Within r²SCAN+rVV10, CuAu-ordered In$_{0.5}$Ga$_{0.5}$P in P-4m2, #115 is found to have a K$_0$ of 79 GPa. HfZrN in Pmn21 was studied in r2SCAN, where its K$_0$ equals 190 GPa. Within r2SCAN, kesterite-type Ag2ZnGeS4 is found to have a K$_0$ of 66 GPa. rhombohedral NdGaTe$_2$ in R-3m, #166 was studied in r2SCAN, where its K$_0$ equals 31 GPa.